Relaxed structures from a DFT study of interstitial Cu at the Ga core of the Frank partial of vacancy type in GaAs (F-43m)

They can include metastable forms and reference structures, such as a clean host or a free molecule. Learned potentials proposed many of the starting structures, and made any amorphous part.

The defect in the dipole's cell (As308CuGa308, charge +1), relaxed in r2SCAN:
617
Lattice="21.3215 -21.2769 -1.8854 20.0624 21.2769 1.9412 0 0 16.0337" pbc="T T T"
Ga 26.291 -11.042 0.029
As 26.296 -8.581 0.034
Ga 28.546 -7.621 0.007
As 33.074 -7.462 0.036
Ga 7.867 -6.641 0.044
As 28.532 -5.204 0.015
Ga 24.006 -4.542 0.042
As 7.917 -4.172 0.033
Ga 30.591 -3.909 0.019
As 35.291 -3.743 0.049
Ga 10.28 -3.619 -0.031
Ga 3.357 -2.957 0.031
As 24.073 -2.109 0.033
Ga 26.328 -1.234 0.018
As 3.499 -0.472 0.043
As 37.719 -0.357 0.049
As 19.11 -18.342 0.092
Ga 21.499 -17.579 0.094
As 21.586 -15.116 0.073
Ga 23.944 -14.338 0.06
Ga 16.948 -14.103 0.078
As 23.972 -11.874 0.05
As 17.001 -11.639 0.071
Ga 19.348 -10.951 0.065
Ga 12.43 -10.404 0.078
As 19.38 -8.501 0.063
As 12.447 -7.95 0.09
Ga 21.701 -7.757 0.053
Ga 14.815 -7.392 0.059
Ga 35.28 -6.273 0.052
As 21.709 -5.312 0.055
As 14.848 -4.961 0.061
Ga 17.193 -4.33 0.067
Ga 37.649 -2.854 0.056
As 17.243 -1.911 0.088
Ga 19.554 -1.172 0.066
Ga 12.703 -0.596 0.096
Ga 14.953 2.115 0.218
As 12.599 1.735 0.874
Ga 9.474 7.561 1.786
As 7.36 6.18 1.939
As 14.094 7.65 1.924
As 9.535 10.021 1.876
As 16.309 11.022 1.95
Ga 11.688 11.323 1.915
Ga 27.461 -14.294 2.035
As 27.475 -11.79 2.04
Ga 29.689 -10.632 2.015
As 29.764 -8.164 2.031
Ga 25.156 -7.762 2.04
Ga 31.892 -6.791 2.041
As 25.164 -5.304 2.042
Ga 27.441 -4.409 2.025
As 31.895 -4.264 2.041
As 4.507 -3.836 2.033
Ga 6.897 -3.168 2.035
Ga 34.07 -2.953 2.048
As 27.609 -1.946 2.031
Ga 22.977 -1.247 2.048
As 7.174 -0.655 2.024
Cu 29.535 -0.568 2.032
As 34.101 -0.322 2.041
Ga 4.815 0.316 2.022
Ga 31.953 0.988 2.03
As 22.981 1.179 2.045
Ga 25.285 1.955 2.033
As 4.97 2.817 2.011
As 32.152 3.474 2.022
Ga 7.377 3.603 2.018
Ga 34.546 4.031 2.024
As 25.293 4.361 2.023
As 18.536 4.522 2.044
Ga 27.633 4.935 2.02
Ga 20.821 5.305 2.026
As 34.65 6.516 2.014
As 27.722 7.364 2.005
As 20.844 7.743 1.993
Ga 30.1 7.864 2.008
Ga 23.157 8.482 1.997
Ga 16.337 8.58 1.963
As 30.125 10.32 1.999
As 23.187 10.925 1.983
Ga 25.526 11.606 1.989
Ga 18.614 11.864 1.965
As 25.564 14.052 1.979
As 18.64 14.32 1.955
Ga 20.98 15.104 1.967
As 21.048 17.563 1.959
As 22.682 -18.408 2.103
Ga 17.947 -17.487 2.095
As 25.12 -15.149 2.067
As 18.066 -15.01 2.081
Ga 20.429 -14.276 2.078
As 20.483 -11.813 2.068
As 13.547 -11.338 2.071
Ga 22.82 -11.044 2.057
Ga 15.9 -10.718 2.074
As 22.847 -8.584 2.054
As 15.923 -8.268 2.075
As 8.961 -7.568 2.055
Ga 18.27 -7.625 2.068
Ga 11.31 -6.964 2.064
As 18.295 -5.189 2.072
As 11.326 -4.482 2.071
Ga 20.606 -4.456 2.06
Ga 13.735 -4.116 2.067
As 20.678 -2.019 2.062
As 13.707 -1.722 2.076
Ga 16.083 -1.077 2.082
Ga 38.959 0.456 2.052
As 16.255 1.314 2.093
Ga 18.52 2.093 2.062
Ga 13.994 5.256 2.127
As 11.57 4.74 2.538
As 12.745 1.494 3.388
As 10.85 6.878 3.662
Ga 12.899 8.271 3.906
As 12.895 10.704 3.924
As 15.153 14.244 3.944
As 17.508 17.596 3.949
As 19.973 20.875 3.949
Ga 26.279 -11.042 4.045
As 26.287 -8.578 4.046
As 12.45 -7.938 4.045
Ga 28.521 -7.588 4.029
As 33.08 -7.474 4.04
As 28.518 -5.181 4.044
Ga 24.011 -4.543 4.048
Ga 3.357 -2.96 4.029
As 3.504 -0.477 4.001
Ga 1.167 0.396 3.997
Ga 35.379 0.524 4.043
Ga 15.04 2.108 4.029
As 8.555 2.61 4.046
As 35.622 3.05 4.033
Ga 3.752 3.65 3.997
As 28.725 4.121 4.042
As 21.911 4.454 4.038
Ga 31.111 4.479 4.039
Ga 24.214 5.196 4.044
Ga 17.429 5.345 4.046
As 31.211 6.935 4.017
Ga 33.575 7.481 4.021
As 24.27 7.624 4.002
As 17.438 7.778 3.987
Ga 26.607 8.28 3.989
Ga 19.733 8.586 3.998
As 26.642 10.712 3.987
As 19.749 11.034 3.976
Ga 29.016 11.25 4
Ga 15.134 11.765 3.953
Ga 22.075 11.798 3.984
As 22.122 14.254 3.973
Ga 24.475 14.969 3.984
Ga 17.471 15.126 3.957
Ga 19.877 18.398 3.958
As 19.111 -18.343 4.103
Ga 21.499 -17.582 4.107
As 21.584 -15.119 4.085
Ga 23.94 -14.342 4.075
Ga 16.949 -14.105 4.083
As 23.964 -11.876 4.064
As 17.003 -11.641 4.076
Ga 19.35 -10.951 4.073
Ga 12.438 -10.391 4.06
As 19.382 -8.502 4.07
Ga 21.704 -7.758 4.06
Ga 14.815 -7.371 4.085
Ga 7.86 -6.637 4.059
Ga 35.282 -6.274 4.058
As 21.713 -5.313 4.06
As 14.84 -4.935 4.095
Ga 17.19 -4.327 4.077
As 7.902 -4.165 4.064
Ga 30.589 -3.907 4.059
As 35.291 -3.743 4.051
Ga 37.649 -2.853 4.064
As 24.075 -2.111 4.06
As 17.244 -1.908 4.068
Ga 19.554 -1.166 4.059
Ga 26.332 -1.24 4.052
Ga 12.709 -0.79 4.137
As 37.719 -0.356 4.055
Ga 8.248 0.108 4.149
As 30.526 0.532 4.057
As 26.378 1.142 4.05
As 19.558 1.264 4.093
Ga 21.854 2.021 4.05
As 15.17 4.501 4.088
Ga 10.27 -3.644 4.177
Ga 29.634 -1.722 4.34
Ga 11.027 3.087 4.253
As 10.353 -1.226 4.817
Ga 28.573 1.844 4.817
Ga 9.56 7.319 5.786
As 9.6 9.871 5.833
As 7.349 6.143 5.901
As 13.995 7.52 5.939
Ga 11.688 11.302 5.924
Ga 27.495 -14.316 6.048
As 27.49 -11.808 6.037
Ga 29.718 -10.678 5.958
As 29.777 -8.198 6.006
Ga 31.903 -6.818 6.047
Ga 27.407 -4.387 6.047
As 4.471 -3.85 6.042
As 34.143 -0.346 6.049
Ga 4.667 0.336 6.031
Ga 25.209 1.922 6.041
As 4.953 2.819 6
As 32.158 3.425 6.032
Ga 7.377 3.595 6.018
Ga 34.538 4.027 6.037
As 25.337 4.348 6.031
Ga 27.664 5.07 6.027
Ga 20.804 5.295 6.043
As 34.651 6.512 6.027
As 27.709 7.464 6.013
As 20.856 7.736 5.999
Ga 30.105 7.886 6.016
Ga 16.25 8.512 5.981
Ga 23.166 8.484 6.003
As 30.134 10.337 6.007
As 23.188 10.924 5.99
As 16.285 10.976 5.963
Ga 25.532 11.587 5.997
Ga 18.593 11.842 5.976
As 25.563 14.039 5.991
As 18.63 14.305 5.964
Ga 20.972 15.095 5.973
As 21.046 17.558 5.963
As 22.694 -18.407 6.115
Ga 17.942 -17.487 6.103
As 25.138 -15.15 6.076
As 18.062 -15.009 6.091
Ga 20.424 -14.276 6.087
As 20.48 -11.813 6.078
As 13.539 -11.314 6.078
Ga 22.814 -11.044 6.068
Ga 15.901 -10.729 6.08
As 22.842 -8.585 6.064
As 15.927 -8.285 6.077
Ga 25.15 -7.766 6.052
As 8.975 -7.574 6.061
Ga 18.27 -7.629 6.075
Ga 11.36 -7.093 6.078
As 25.151 -5.313 6.052
As 18.293 -5.194 6.077
As 11.412 -4.666 6.085
Ga 20.605 -4.461 6.065
As 31.919 -4.304 6.062
Ga 13.747 -4.014 6.102
Ga 6.838 -3.169 6.065
Ga 34.086 -2.971 6.061
As 20.653 -2.026 6.073
As 27.714 -1.949 6.052
As 13.856 -1.57 6.144
Ga 22.957 -1.255 6.061
Ga 16.204 -1.035 6.089
As 6.925 -0.639 6.085
Ga 38.968 0.454 6.062
Ga 31.988 0.898 6.093
As 22.936 1.171 6.054
As 16.056 1.367 6.135
Ga 18.385 2.11 6.081
As 18.506 4.535 6.07
Ga 13.897 5.071 6.074
As 12.108 3.428 6.386
As 10.382 -1.19 7.343
Ga 28.611 1.838 7.288
As 10.706 6.858 7.843
Ga 12.831 8.196 7.935
As 12.876 10.659 7.935
Ga 26.29 -11.046 8.046
As 26.293 -8.586 8.05
Ga 28.541 -7.625 8.025
As 28.516 -5.213 8.037
As 7.917 -4.172 8.049
Ga 30.564 -3.9 8.047
Ga 10.281 -3.62 7.986
Ga 3.357 -2.957 8.048
Ga 8.334 0.204 7.964
Ga 1.164 0.398 8.036
As 30.527 0.498 8.044
As 26.395 1.174 8.038
As 8.586 2.818 8.046
As 35.621 3.047 8.041
Ga 3.772 3.65 8.006
As 28.735 4.132 8.014
As 21.918 4.453 8.042
Ga 31.122 4.49 8.025
Ga 24.218 5.2 8.015
As 31.213 6.944 8.018
Ga 33.574 7.499 8.025
As 24.267 7.627 8.014
As 17.447 7.778 7.982
Ga 26.606 8.278 8.034
Ga 19.74 8.584 7.992
As 26.639 10.709 8.013
As 19.75 11.031 7.981
Ga 29.011 11.248 8.01
Ga 15.112 11.751 7.958
Ga 22.074 11.793 7.991
As 15.147 14.238 7.953
As 22.113 14.247 7.981
Ga 24.462 14.958 7.988
Ga 17.467 15.125 7.964
As 17.509 17.597 7.958
Ga 19.884 18.401 7.966
As 19.998 20.879 7.958
As 19.109 -18.342 8.109
Ga 21.497 -17.579 8.111
As 21.585 -15.117 8.09
Ga 23.943 -14.34 8.077
Ga 16.951 -14.099 8.094
As 23.971 -11.876 8.067
As 17.004 -11.635 8.088
Ga 19.35 -10.948 8.082
Ga 12.432 -10.402 8.095
As 19.383 -8.499 8.08
As 12.448 -7.949 8.107
Ga 21.704 -7.755 8.069
As 33.081 -7.472 8.057
Ga 14.817 -7.391 8.077
Ga 7.867 -6.641 8.061
Ga 35.281 -6.272 8.071
As 21.712 -5.308 8.07
As 14.85 -4.96 8.079
Ga 24.012 -4.546 8.058
Ga 17.195 -4.329 8.084
As 35.291 -3.741 8.074
Ga 37.648 -2.853 8.075
As 24.105 -2.11 8.055
As 17.244 -1.911 8.108
Ga 29.549 -1.711 8.098
Ga 19.555 -1.171 8.089
Ga 26.355 -1.199 8.067
Ga 12.702 -0.598 8.112
As 3.499 -0.472 8.06
As 37.716 -0.356 8.067
Ga 35.371 0.518 8.068
As 19.563 1.259 8.055
Ga 21.856 2.021 8.058
As 15.111 4.517 8.117
Ga 17.385 5.348 8.079
Ga 14.955 2.114 8.233
Ga 10.729 4.351 8.161
As 12.6 1.734 8.887
Ga 9.473 7.561 9.803
As 14.094 7.65 9.939
As 9.534 10.02 9.894
Ga 11.69 11.316 9.933
Ga 29.688 -10.633 10.033
As 29.764 -8.166 10.048
Ga 27.411 -4.403 10.043
As 4.507 -3.836 10.05
As 27.73 -1.965 10.047
As 7.174 -0.655 10.04
Ga 4.815 0.316 10.038
Ga 31.888 1.003 10.047
Ga 25.281 1.969 10.049
As 4.97 2.817 10.027
As 32.161 3.482 10.039
Ga 7.376 3.603 10.035
Ga 34.548 4.038 10.041
As 25.296 4.372 10.04
Ga 27.64 4.935 10.037
Ga 20.82 5.307 10.043
As 7.36 6.18 9.955
As 34.655 6.522 10.03
As 27.724 7.365 10.022
As 20.843 7.745 10.01
Ga 30.102 7.869 10.025
Ga 23.156 8.485 10.014
Ga 16.338 8.58 9.98
As 30.126 10.323 10.016
As 23.187 10.926 10
As 16.31 11.022 9.966
Ga 25.527 11.607 10.006
Ga 18.614 11.864 9.981
As 25.564 14.053 9.995
As 18.64 14.32 9.972
Ga 20.98 15.103 9.983
As 21.048 17.563 9.976
As 22.682 -18.408 10.12
Ga 17.945 -17.488 10.111
As 25.119 -15.15 10.084
As 18.065 -15.011 10.098
Ga 20.428 -14.277 10.095
Ga 27.461 -14.295 10.052
As 20.481 -11.814 10.085
As 27.475 -11.792 10.057
As 13.55 -11.334 10.088
Ga 22.817 -11.047 10.074
Ga 15.902 -10.715 10.091
As 22.843 -8.588 10.071
As 15.926 -8.266 10.092
Ga 25.152 -7.773 10.057
As 8.961 -7.567 10.073
Ga 18.273 -7.623 10.085
Ga 11.31 -6.964 10.082
Ga 31.896 -6.798 10.058
As 25.153 -5.32 10.059
As 18.298 -5.186 10.089
As 11.326 -4.482 10.088
Ga 20.611 -4.454 10.077
As 31.894 -4.281 10.058
Ga 13.735 -4.116 10.084
Ga 6.897 -3.168 10.051
Ga 34.06 -2.94 10.065
As 20.691 -2.017 10.079
As 13.705 -1.722 10.093
Ga 22.995 -1.246 10.065
Ga 16.08 -1.077 10.098
As 34.069 -0.306 10.058
Ga 38.957 0.455 10.069
As 22.983 1.181 10.062
As 16.254 1.314 10.11
Ga 18.518 2.095 10.079
As 18.535 4.524 10.061
Ga 13.994 5.256 10.142
As 11.57 4.74 10.552
As 12.744 1.496 11.402
As 10.85 6.877 11.679
Ga 12.9 8.267 11.923
As 12.899 10.698 11.941
Ga 28.516 -7.592 12.044
Ga 3.358 -2.96 12.046
Ga 29.548 -1.709 11.995
Ga 26.358 -1.205 12.035
As 3.504 -0.477 12.018
Ga 1.167 0.396 12.013
Ga 35.37 0.52 12.049
Ga 15.039 2.11 12.045
As 35.622 3.05 12.048
Ga 3.752 3.65 12.014
Ga 31.121 4.488 12.049
As 31.213 6.942 12.035
Ga 33.578 7.485 12.036
As 24.269 7.628 12.019
As 17.438 7.778 12.004
Ga 26.608 8.281 12.005
Ga 19.733 8.587 12.016
As 26.642 10.712 12.004
As 19.749 11.034 11.993
Ga 29.016 11.251 12.018
Ga 15.135 11.764 11.97
Ga 22.075 11.798 12.001
As 15.156 14.243 11.961
As 22.122 14.254 11.99
Ga 24.475 14.969 12.001
Ga 17.473 15.126 11.974
As 17.51 17.596 11.966
Ga 19.878 18.398 11.975
As 19.972 20.875 11.966
As 19.11 -18.343 12.119
Ga 21.499 -17.583 12.124
As 21.583 -15.12 12.102
Ga 23.939 -14.344 12.092
Ga 16.949 -14.105 12.1
As 23.963 -11.879 12.081
As 17.004 -11.641 12.093
Ga 19.35 -10.95 12.09
Ga 26.277 -11.045 12.063
Ga 12.438 -10.391 12.078
As 26.284 -8.584 12.064
As 19.383 -8.501 12.087
As 12.45 -7.938 12.063
Ga 21.706 -7.757 12.077
As 33.087 -7.486 12.052
Ga 14.815 -7.371 12.102
Ga 7.86 -6.637 12.077
Ga 35.283 -6.273 12.073
As 21.715 -5.311 12.079
As 28.502 -5.19 12.057
As 14.841 -4.935 12.112
Ga 24.016 -4.548 12.066
Ga 17.191 -4.326 12.094
As 7.902 -4.165 12.081
Ga 30.562 -3.897 12.065
As 35.291 -3.742 12.061
Ga 37.648 -2.852 12.079
As 24.107 -2.112 12.072
As 17.243 -1.907 12.082
Ga 19.553 -1.165 12.07
As 37.714 -0.355 12.071
As 30.528 0.499 12.05
As 26.393 1.168 12.059
As 19.557 1.264 12.108
Ga 21.852 2.023 12.066
As 8.554 2.61 12.063
As 28.735 4.127 12.06
As 15.169 4.503 12.104
As 21.91 4.456 12.054
Ga 24.213 5.201 12.061
Ga 17.429 5.346 12.063
Ga 10.27 -3.644 12.194
Ga 12.707 -0.789 12.152
Ga 8.248 0.109 12.165
Ga 11.026 3.088 12.267
As 10.352 -1.225 12.833
Ga 28.61 1.837 12.802
Ga 9.561 7.316 13.804
As 9.6 9.867 13.849
As 7.348 6.142 13.918
Ga 11.69 11.293 13.94
Ga 29.718 -10.679 13.974
As 29.777 -8.199 14.02
Ga 31.903 -6.818 14.047
As 31.919 -4.305 14.049
Ga 4.668 0.337 14.048
Ga 31.988 0.898 14.004
As 4.953 2.819 14.017
As 32.158 3.425 14.046
Ga 7.377 3.595 14.035
As 25.337 4.348 14.044
Ga 27.664 5.07 14.041
As 34.651 6.513 14.043
As 13.995 7.519 13.958
As 27.709 7.464 14.029
As 20.856 7.736 14.016
Ga 30.105 7.886 14.033
Ga 16.25 8.512 13.999
Ga 23.166 8.484 14.021
As 30.134 10.337 14.025
As 23.188 10.924 14.007
As 16.285 10.975 13.98
Ga 25.532 11.587 14.014
Ga 18.593 11.842 13.993
As 25.563 14.039 14.008
As 18.63 14.304 13.982
Ga 20.973 15.095 13.99
As 21.047 17.558 13.98
As 22.694 -18.407 14.132
Ga 17.944 -17.487 14.12
As 25.138 -15.15 14.093
As 18.062 -15.009 14.107
Ga 20.424 -14.276 14.104
Ga 27.495 -14.316 14.065
As 20.479 -11.813 14.095
As 27.489 -11.808 14.054
As 13.537 -11.317 14.095
Ga 22.814 -11.044 14.085
Ga 15.899 -10.731 14.097
As 22.842 -8.585 14.082
As 15.926 -8.287 14.094
Ga 25.15 -7.766 14.07
As 8.975 -7.574 14.079
Ga 18.269 -7.629 14.092
Ga 11.359 -7.093 14.094
As 25.151 -5.314 14.074
As 18.293 -5.195 14.094
As 11.412 -4.666 14.101
Ga 20.605 -4.461 14.083
Ga 27.406 -4.388 14.062
Ga 13.747 -4.012 14.118
As 4.471 -3.85 14.059
Ga 6.838 -3.169 14.082
Ga 34.086 -2.971 14.067
As 20.652 -2.027 14.08
As 27.713 -1.949 14.059
Ga 22.957 -1.255 14.067
Ga 16.203 -1.034 14.104
As 6.925 -0.639 14.102
As 34.143 -0.346 14.067
Ga 38.967 0.454 14.075
As 22.935 1.171 14.065
Ga 25.209 1.922 14.055
Ga 18.384 2.11 14.097
Ga 34.538 4.028 14.051
As 18.505 4.535 14.087
Ga 13.896 5.071 14.09
Ga 20.803 5.294 14.059
As 13.855 -1.568 14.16
As 16.054 1.368 14.152
As 12.109 3.427 14.399
Ga 28.573 1.845 15.273
As 10.383 -1.189 15.36
Ga 29.638 -1.726 15.757
As 10.707 6.854 15.861
Ga 8.335 0.204 15.981
As 30.524 0.532 16.037
As 26.378 1.147 16.047
Ga 3.772 3.65 16.023
As 28.724 4.128 16.031
Ga 31.112 4.481 16.035
Ga 24.219 5.195 16.032
As 31.211 6.936 16.036
Ga 33.572 7.495 16.041
As 24.267 7.623 16.031
As 17.447 7.777 15.999
Ga 12.83 8.194 15.954
Ga 19.74 8.583 16.01
As 12.876 10.658 15.954
As 26.638 10.708 16.03
As 19.75 11.03 15.998
Ga 29.01 11.248 16.028
Ga 15.112 11.75 15.974
Ga 22.073 11.793 16.008
As 15.146 14.238 15.969
As 22.113 14.247 15.998
Ga 24.462 14.958 16.005
Ga 17.467 15.124 15.981
As 17.509 17.597 15.972
Ga 19.884 18.401 15.982
As 19.998 20.879 15.974
Ga 1.165 0.398 16.053
Ga 35.379 0.521 16.073
As 19.564 1.258 16.07
Ga 21.857 2.019 16.073
As 8.587 2.818 16.063
As 35.622 3.047 16.056
As 15.11 4.517 16.134
As 21.918 4.451 16.057
Ga 17.385 5.347 16.097
Ga 26.605 8.277 16.05
Ga 10.733 4.345 16.178
